DFT results

DFT-PBEsol predicts that orthorhombic lanthanum copper germanide La4Cu3Ge (space group Pmm2) (biaxially strained by +2.4% in the (001) plane) (remark: without LO-TO splitting) has a top optical phonon of 178 cm-1.